According to HSE06, a substitutional C impurity at the O site next to a substitutional Si impurity at the Al site in alpha-Al2O3 (R-3c) (charge state +1, total spin 1, approximate point group C1) has a total net spin on aluminum atoms of 0.17 electrons, a total net spin on carbon atoms of 1.44 electrons, a total net spin on oxygen atoms of 0.39 electrons and a total net spin on silicon atoms of 0.01 electrons.
According to DD-PBE0 on HSE06 geometries, a substitutional Mg impurity at the Al site next to a substitutional Zn impurity at the Al site in 2H-AlN (+1 charge state, S = 3/2, symmetry close to C1) (remark: the ground state is unsure) has a total net spin on aluminum atoms of 0.00 electrons, a total net spin on magnesium atoms of 0.04 electrons, a total net spin on nitrogen atoms of 2.86 electrons and a total net spin on zinc atoms of 0.10 electrons.